According to PBEsol+D3, stannite Ag<sub>2</sub>CdS<sub>4</sub>Sn has a formation energy of -0.42 eV atom⁻¹. Experiment gives Ag2CdS4Sn (phase not stated) a formation enthalpy of -383.3 kJ/mol (298 K).

At the optB86b-vdW level, HfNb<sub>2</sub>O<sub>8</sub>V (space group Cmmm, #65) (-0.8% axial strain in the [001] direction) (remark: doubtful: the average over energy may be far from the value at the Fermi level itself, and can even change the other way) shows an average DOS within approximately ±0.4 eV of the Fermi level of 0.408 states/eV per atom.

At the PBE level, Li2Zn2PAs (space group R3m) (+3.6% biaxial strain in the (0001) plane) shows a relative change in the (0001) interplanar spacing of -1.445 %.

According to Stillinger-Weber (force field), CdS<sub>4</sub>TeZn<sub>4</sub> (space group R3m, #160) ((0001) biaxial strain, ε = +1%) has a mean atomic volume of 22.9 Å³ per atom.

According to PBE, AlAsBBi (space group P3m1, #156) (at the lattice parameters of BAlAsSb) has a lowest zone-center optical phonon frequency (negative if imaginary) of 54.35 cm⁻¹.

According to PBE+D3(BJ), Sb (space group Pm-3m, #221) has an avg. Fermi velocity v<sub>F</sub> of 16.18 10⁵ m/s.

At the r2SCAN level, Bi<sub>2</sub>CaMg<sub>2</sub> (space group P-3m1, #164) ((0001) biaxial strain, ε = -0.5%) shows a calculated minimum direct band gap of 1.204 eV.

At the PBE level, L12 Co<sub>3</sub>Ta ((111) biaxial strain, ε = +1.5%) shows a calculated bandgap energy of 0.00 eV.